Calculated properties

At the r²SCAN+rVV10 level, Hg₄SrTeS₄ [C2, No. 5] shows a formation energy from the elements of -0.64 eV per atom.